DFT results

crystal, system, theory, remark, result
amorphous Si3N4 with 4.3 NH2 and 4.3 NH per nm², "tricarbonyl(1,3-cyclohexadiene)ruthenium adsorbed on a full inhibitor layer of acetylacetone (enol) (bound by Hacac + NH2* → C5H7O2* + NH3; 3.4 per nm²), 1.16 nm² cell", transition-state theory on ωB97M-V//r²SCAN+rVV10, not checked against measurements; one patch of a glass that a learned potential made; the slab has a lower form; with estimated vibrations, log10 of the rate constant of molecular desorption in s⁻¹ (150 °C) 11.4; log10 of the rate constant of molecular desorption in s⁻¹ (250 °C) 12.7
OH-terminated amorphous SiO₂ (4.1 OH nm⁻²), "tricarbonyl(trimethylenemethane)ruthenium adsorbed on a full inhibitor layer of 1,2,4-triazole (bound by triazole + OH* → C2H2N3* + H2O; 3.4 per nm²), cell footprint 1.45 nm²", transition-state theory on rev-vdW-DF2//r²SCAN+rVV10, not checked against measurements; one patch of a glass that a learned potential made; the slab has a lower form; with estimated vibrations, log10 of the rate constant of molecular desorption in s⁻¹ (150 °C) 12.8